1. cuprite Cu<sub>2</sub>O, Zn<sub>Cu</sub>, overall spin moment 0 μB when the defect charge is +1, 1 μB when it is 0: DFT-HSE06 (remark: such barriers missed their lab check, and real ones can be far lower) classical capture barrier from the configuration-coordinate curves (hole capture at charge 0) 2.44 eV, Marcus capture barrier (hole capture at charge 0) 0.84 eV
2. gas-phase reaction V(NtBu)(NMe2)3 → V(NtBu)H(NMe2)2 + MeN=CH2: ωB97M-V//PBE0-D3(BJ) (remark: not checked against measurements) Gibbs energy of reaction at 700 K and 1 bar 37 kJ/mol
3. SiMe3(NMe2) adsorbed on hydroxylated tetragonal SrTiO3(001), SrO-ended, with 3.3 OH that bridge two Sr and 3.3 lattice OH per nm², 0.83 intact molecules per nm²: ωB97M-V//r2SCAN+rVV10 (remark: not checked against measurements; the real surface's reconstruction is left out; the surface is metastable, as it has a lower form; a bond of the surface opens) adsorption energy (negative if bound) -0.95 eV
4. baddeleyite (ZrO<sub>2</sub>), Pd<sub>Zr</sub>, charge +2, spin 1, about C1 symmetry, nucleus: O with 1 Pd at 2.10 Å and 3 Zr at 2.20 to 2.53 Å, 3.13 Å from the atom with the most spin: r2SCAN on HSE06 geometries (remark: a lower, rearranged state exists) quadrupole coupling eQVzz/h of ¹⁷O -5.30 MHz, net spin on the atom (in its Voronoi cell) 0.064 electrons
5. hydroxylated α-cristobalite SiO<sub>2</sub>(101) (single silanols, 4.9 OH/nm²), reaction O-ZnMe* + NH3 → O-Zn(NH2)* + CH4 (co-reactant's ligand exchange; following O-H* + ZnMe2 → O-ZnMe* + CH4; the grafted Zn is bonded to one O of the surface), cell area 1.63 nm²: transition-state theory on HSE06-D3(BJ)//r2SCAN+rVV10 with a CCSD(T) cluster correction (remark: r2SCAN+rVV10 missed its lab check on barriers) log10 of the rate of crossing the barrier in s⁻¹ (from the gas at 1 Torr, per free site, 200 °C) 0.1, log10 of the rate of crossing the barrier in s⁻¹ (from the gas at 1 Torr, per free site, 300 °C) 0.4, log10 of the rate of crossing the barrier in s⁻¹ (from the gas at 1 Torr, per free site, 400 °C) 0.6, log10 of the rate constant of crossing the barrier in s⁻¹ (from the adsorbed state, 100 °C) -1.8, log10 of the rate constant of crossing the barrier in s⁻¹ (from the adsorbed state, 200 °C) 1.1, log10 of the rate constant of crossing the barrier in s⁻¹ (from the adsorbed state, 300 °C) 3.0
6. sapphire (Al<sub>2</sub>O<sub>3</sub>), Sc<sub>Al</sub>, charge state -1, 1 unpaired electron, free-carrier scattering neglected, directionally averaged: PBEsol (partly with r2SCAN force constants) + T-matrix and Boltzmann transport (remark: the same calculation in r2SCAN missed its lab check on dopants that give free carriers; the defect's scattering is probably a little low; leaves out scattering by the defect's spin or reorientation; sensitive to a small gap between the defect's levels) lattice thermal conductivity at 300 K (1e17 defects/cm³) 36.5 W/(m K), lattice thermal conductivity at 300 K (1e18 defects/cm³) 36.4 W/(m K), lattice thermal conductivity at 300 K (1e19 defects/cm³) 35.7 W/(m K), lattice thermal conductivity at 300 K (1e20 defects/cm³) 31.2 W/(m K), lattice thermal conductivity at 300 K (1e21 defects/cm³) 19.7 W/(m K)
7. Ga DB backed by three N atoms near the interface of SiO<sub>2</sub> with the polar faces of Al<sub>0.25</sub>Ga<sub>0.75</sub>N, 0.6 Å into the Al0.25Ga0.75N from interface 1, the metal face, (0001), of Al0.25Ga0.75N against SiO2, total charge 0, reaction: Ga-H + H′2 → Ga-H′ + HH′: HISS + transition-state theory with a kT/h prefactor (remark: one path at one site in one model; more than one step, with one saddle converged; not checked against measurements) log10 of the zero-point-corrected forward rate per second (at 125 °C) 4.8, log10 of the zero-point-corrected forward rate per second (at 400 °C) 8.3, log10 of the zero-point-corrected reverse rate per second (at 125 °C) 4.8, log10 of the zero-point-corrected reverse rate per second (at 400 °C) 8.3
8. ZrB<sub>2</sub> (zirconium boride) in P6/mmm, no. 191, vacancy-mediated migration of Bi, on the Zr sublattice, in a pair with one Zr vacancy: RPBE on r2SCAN geometries (remark: not checked against measurements; an upper bound; activation energies built on it missed their lab check) migration barrier (within the (001) plane) 5.25 eV, upper bound on the migration barrier (in all three dimensions) 7.96 eV, top of the highest hop in which the guest moves (above the lowest guest-vacancy pair) 1.24 eV
9. ordered Ga$_{0.25}$Al$_{0.75}$P in P-43m, Bi atom occupying an Al lattice site, ordered alloy: DFT-HSE06 distance from the Bi atom to its nearest neighbour, P (charge +2) 2.55 Å, displacement of the Bi atom from the lattice site (charge +2) 0.00 Å, distance from the Bi atom to its nearest neighbour, P (charge +1) 2.63 Å, displacement of the Bi atom from the lattice site (charge +1) 0.00 Å
10. clean Pd(111) single-crystal surface, ordered monolayer of the phosphonic acid C8H19O3P (R-PO(OH)2 → RPO3H* + ½ H2, R = octyl), areal density 5.09 nm⁻², 1-molecule supercell: r2SCAN+rVV10 on rev-vdW-DF2 geometries (remark: this kind of calculation missed its lab check; r2SCAN+rVV10's magnetism here may be an artefact; such changes were mostly too negative) change in work function on coating -1.53 eV
11. InGaZnO<sub>4</sub> (indium gallium zinc oxide) in P2/m, no. 10, nearest-neighbor Li<sub>Zn</sub>–N<sub>O</sub> pair, ordered cation arrangement, at the O site with 2 Ga and 2 Zn nearest neighbours, mean distance 2.03 Å, net magnetization 2 μB in charge state +2 and 1 μB in charge state +1, metastable structure in charge state +1: DD-r2SCAN (remark: one charge is never the lowest (negative U); one vibration describes it poorly; such values missed their lab check) Huang Rhys factor (charge +2, from the geometry of charge +1) 67, effective phonon energy (charge +2, along the +2/+1 configuration coordinate) 21 meV, Huang Rhys factor (charge +1, from the geometry of charge +2) 49, effective phonon energy (charge +1, along the +2/+1 configuration coordinate) 30 meV, emission width at 0 K (electron capture at charge +2) 0.45 eV
12. intermetallic ScAl in Pm-3m, no. 221, vacancy-mediated migration of Ge, begun from Ge on an Sc site and an Sc vacancy, lowest pair configuration with Ge relocated to an Al site: PBEsol on r2SCAN geometries (remark: not checked against measurements; the host rearranges differently round the pair and the lone vacancy) solute-vacancy binding energy (positive if they attract) 0.60 eV
13. a-InZnO (In:Zn = 1:2), In atom (bonded to 6 O; 3.47 Å from the defect) at an O vacancy holding one H (charge +1; as H on metal; the missing O was bonded to 4 Zn; nearest metals Zn at 1.9 Å, Zn at 1.9 Å, Zn at 2.0 Å, Zn at 2.5 Å and Zn at 3.5 Å): DFT-r2SCAN (remark: not checked against measurements; a learned potential made the glass; without the cell's charged background, about 0.2 eV higher per unit of positive charge; with the core hole its sign may differ) initial-state In 1s binding-energy shift (relative to its element's mean in the defect-free film) 0.05 eV, initial-state In 1s binding-energy shift (relative to the same atom without the defect) 0.00 eV
14. AsH3 adsorbed on aminated monoclinic HfO2(001), with 3.8 bridging NH2 and 3.8 bridging OH per nm², coverage 0.95 per nm², intact: rev-vdW-DF2//r2SCAN+rVV10 (remark: not checked against measurements; the surface is metastable, as it has a lower form) adsorption energy (negative if bound) -0.34 eV
15. MoC in P-6m2, Ir migration by the vacancy mechanism, on C's site, paired with a vacancy of C: PBEsol on r2SCAN geometries (remark: not checked against measurements; an upper bound; activation energies built on it missed their lab check) migration barrier (within the (001) plane) 3.18 eV, upper bound on the migration barrier (in all three dimensions) 4.59 eV, top of the highest hop in which the guest moves (above the lowest guest-vacancy pair) 1.50 eV
16. metathesis reaction MoO<sub>2</sub>(C<sub>2</sub>H<sub>5</sub>)Cl + Zn(C<sub>2</sub>H<sub>5</sub>)<sub>2</sub> → MoO<sub>2</sub>(C<sub>2</sub>H<sub>5</sub>)<sub>2</sub> + Zn(C<sub>2</sub>H<sub>5</sub>)Cl in the gas phase: PW6B95-D3(BJ)//ωB97X-D3(BJ) (remark: not checked against measurements) reaction enthalpy at 298 K -28.0 kJ/mol
17. clean (10-10) surface of GaN, C atom (in C8H13Pt; bonded to H, 2 C and Pt; one of 2 alike) of reacted Pt(MeCp)Me3 (split into C8H13Pt (on Ga and N) and CH3 (on Ga)), at a coverage of 1.01/nm²: r2SCAN ΔSCF on r2SCAN+rVV10 geometries (remark: not checked against measurements; other products may be lower) core-level C 1s binding-energy shift (relative to C bonded to H, 2 C and Pt in gaseous Pt(MeCp)Me3, a mean over 4 such atoms) -0.40 eV, initial-state part of the C 1s shift (relative to C bonded to H, 2 C and Pt in gaseous Pt(MeCp)Me3, a mean over 4 such atoms) 1.16 eV, final-state (screening) part of the C 1s shift (relative to C bonded to H, 2 C and Pt in gaseous Pt(MeCp)Me3, a mean over 4 such atoms) -1.56 eV
18. amorphous-phase Ga<sub>2</sub>O<sub>3</sub>, Ga atom (with a share of the trapped electrons; neighbours O at 1.86, 1.87, 2.03 and 2.28 Å; nearest metal Ga at 2.40 Å; 3.0 Å from the defect) at interstitial H (charge -1; as a hydroxyl; nearest metals Ga at 2.3 Å, Ga at 2.3 Å, Ga at 2.4 Å, Ga at 2.5 Å and Ga at 2.9 Å): DFT-r2SCAN (remark: such values missed their lab check; a learned potential made the glass; metals trap two of the electrons; includes a lasting rearrangement of the glass; the sign means little, as η is near 1) quadrupole coupling C_Q of ⁷¹Ga 28.3 MHz, field-gradient asymmetry η 0.87
19. polar orthorhombic (Pca21) ZrO2 with La on 6.25% of the cation sites and compensating vacancies on 1.56% of the O sites, clamped to the polar phase's (111) plane at -3% biaxial strain, in its own lowest orientation, one quasi-random Zr30La2O63 cell: r2SCAN+rVV10 (remark: not checked against measurements) energy relative to the polar Pca21 film -1.3 meV per formula unit
20. the reaction CH3C(C)OH* → CH2C(C)OH* + H* on Ir(100): harmonic transition-state theory on RPBE//rev-vdW-DF2 log10 of the forward rate constant in s⁻¹ (200 °C) 0.9, log10 of the forward rate constant in s⁻¹ (300 °C) 2.8, log10 of the forward rate constant in s⁻¹ (400 °C) 4.2, log10 of the backward rate constant in s⁻¹ (300 °C, per site at unit coverages) 5.0
21. amorphous Ga-Zn oxide (Ga:Zn = 1:5), Zn atom (neighbours O at 1.92, 1.96, 1.99 and 2.10 Å; nearest metal Zn at 2.77 Å; 4.54 Å from the defect) at an O vacancy with one H 3.4 Å away (charge 0; as H on metal; the missing O was bonded to 1 Ga and 3 Zn; the metals nearest to the vacant site are Ga at 1.6 Å, Zn at 1.9 Å, Zn at 2.4 Å, Zn at 2.5 Å and Zn at 3.3 Å): LAK on r2SCAN geometries (remark: not checked against measurements; a learned potential made the glass; the structure isn't a minimum in HSE06; the isotropic part lacks core polarization; this form is never the stable one in HSE06) isotropic ⁶⁷Zn hyperfine coupling 8.6 MHz, principal ⁶⁷Zn hyperfine value (smallest in size) 7.5 MHz, principal ⁶⁷Zn hyperfine value (middle in size) 7.8 MHz, principal ⁶⁷Zn hyperfine value (largest in size) 10.4 MHz
22. a shorted capacitor of wurtzite Al0.67Sc0.33N (0001) between Pt(111) electrodes, 8 cation planes thick, ordered alloy with zigzag chains of the rarer cation, fcc Pt strained to fit the film, abrupt single-domain model, with Mo in place of the metal of the electrode's first plane at its top interface, polarized away from the top interface, planes counted from the interface that the polarization points away from: r2SCAN+rVV10 (remark: not checked against measurements; an electrode reconstructed) out-of-plane polar cation-anion offset in cation plane 7 0.55 Å, out-of-plane polar cation-anion offset in cation plane 8 0.60 Å
23. Ge, nearest-neighbor P<sub>Ge</sub>–O<sub>i</sub> pair, at the measured lattice, charge +1, Cs symmetry, atom: the defect's P, with 1 O and 3 Ge as neighbours: DFT-r2SCAN on-site force constant (stiffest axis, with all other atoms held) 36.8 eV/Å², on-site force constant (middle axis, with all other atoms held) 13.9 eV/Å², on-site force constant (softest axis, with all other atoms held) 13.2 eV/Å²
24. clean Si0.25Ge0.75(001)-2×1, band of the bend of SiH bonded to two Ge and Si (2 modes per cell) at the reacting site after the step SiH2Cl2(g) → SiHCl2* + H* (at the two atoms of one dimer (bare Si and bare Si)), 2.5 nm² cell: r2SCAN+rVV10 (remark: not checked against measurements; the product may have lower forms) infrared intensity (per cell, field normal to the surface) 0.7 km/mol
25. β-Si<sub>3</sub>N<sub>4</sub>(0001) slab capped with 6.0 NH<sub>2</sub>/nm² and 6.0 NH/nm², etch step (*N)2(*NH)SiF + HF(g) + H2O(g) → (*N)2SiF2···*NH2 + H2O(g) (HF adding across the Si-N back bond (to *NH), with H2O as the proton's relay; biaxially strained by -2%), cell area 1.44 nm²: RPBE//r2SCAN+rVV10 (remark: not checked against measurements; other bonds change too) reaction energy (from the separated reactants to the separated products) 0.78 eV, reaction energy (from the separated reactants to the adsorbed products, before desorption) 0.69 eV, desorption energy of the gaseous product 0.10 eV
26. reaction Rh(Me-amd)(CO)2* → Rh(Me-amd)(CO)* + CO* on Rh(111) precovered with 5.7 NH per nm², 1.57 nm² cell, Me-amd: N,N'-dimethylacetamidinate: harmonic transition-state theory on RPBE//rev-vdW-DF2 (remark: may be too fast, as any rise to the separated fragments isn't counted) log10 of the forward rate constant in s⁻¹ (200 °C) 9.8, log10 of the forward rate constant in s⁻¹ (300 °C) 10.4, log10 of the forward rate constant in s⁻¹ (400 °C) 10.7, log10 of the reaction probability per collision from the gas (300 °C, if the layer doesn't block it) -7.3
27. wurtzite AlN co-doped with Sr (12.5% of cation sites) and Ge (12.5% of cation sites), zero stress, single Al<sub>36</sub>Sr<sub>6</sub>Ge<sub>6</sub>N<sub>48</sub> SQS, homogeneous polarization switching via the nonpolar h-BN-like phase: r2SCAN+rVV10 (remark: not checked against measurements) switching barrier 341.6 meV per formula unit, energy of the reversed state relative to the start, with the dopants left in place -12.4 meV per formula unit, spontaneous polarization (half the charge switched along c) 127.1 μC/cm²
28. amorphous-phase In<sub>2</sub>O<sub>3</sub>, O atom (bonded to 4 In; 3.48 Å from the defect) at interstitial H (charge -1; as a hydroxyl; nearest metals In at 2.5 Å, In at 2.7 Å, In at 2.9 Å, In at 2.9 Å and In at 3.1 Å): DFT-r2SCAN (remark: not checked against measurements; a learned potential made the glass; the structure isn't a minimum in HSE06; it may ionize in a larger cell; metals trap two of the electrons, and in HSE06 such forms are almost never as stable as charge +1; without the cell's charged background, about 0.2 eV higher per unit of positive charge; with the core hole its sign may differ) initial-state O 1s binding-energy shift (relative to its element's mean in the defect-free film) -0.60 eV, initial-state O 1s binding-energy shift (relative to the same atom without the defect) -0.50 eV
29. the reaction Al(CH3CH(CH2)CH3)2(dmap)* → Al(CH3CH(CH2)CH3)(dmap)* + CH3CH(CH2)CH3* on Al-terminated Ni2Al3(10-11), dmap: 1-dimethylamino-2-propoxide: optB88-vdW//rev-vdW-DF2 (remark: the same calculation in rev-vdW-DF2 missed its lab check) activation barrier from the adsorbed reactant 0.46 eV, energy of the transition state relative to the gas-phase reactant -1.70 eV
30. second transition state of F⁻ attack on the SiO<sub>2</sub> model cluster SiF<sub>3</sub>-OSi(OH)<sub>3</sub> in aqueous solution (Si–O cleavage pathway), 4 further explicit waters, etchant at 1 mol/L, associative path; at this point: Si-O forms: B3LYP-D4/C-PCM Si-O distance (bond to the leaving group) 1.674 Å, magnitude of the imaginary frequency 75 cm-1, Si-O distance (forming bond) 2.762 Å, angle between the forming bond and the bond to the leaving group 77 degrees
31. InGaZnO<sub>4</sub> (space group R3m) with 4% Ti substitution on the Zn sublattice (4.9×10²⁰ cm⁻³), ordered uncharged dopants in a crystal with separate gallium and zinc layers, r2SCAN-optimized lattice of the undoped material, spin-orbit effects ignored: DFT-r2SCAN (remark: the same calculation in HSE06 missed its lab check) calculated change in the band gap (undoped host with as many electrons in jellium) -0.002 eV, rise of the absorption edge (undoped host with as many electrons in jellium) 1.145 eV, optical effective mass (undoped host with as many electrons in jellium) 0.413 m_e, unscreened plasma energy (undoped host with as many electrons in jellium) 1.81 eV
32. a-InZnO (In:Zn = 2:1), Zn atom (bonded to 5 O; to 4 O without the defect; 3.49 Å from the defect) at an O vacancy (charge 0; the missing O was bonded to 3 In; nearest metals In at 1.3 Å, In at 1.7 Å, In at 3.4 Å, Zn at 3.5 Å and In at 3.5 Å): DFT-r2SCAN (remark: not checked against measurements; a learned potential made the glass; the structure isn't a minimum in HSE06; it may ionize in a larger cell; includes a lasting rearrangement of the glass; with the core hole its sign may differ) initial-state Zn 1s binding-energy shift (relative to its element's mean in the defect-free film) 0.10 eV, initial-state Zn 1s binding-energy shift (relative to the same atom without the defect) -0.53 eV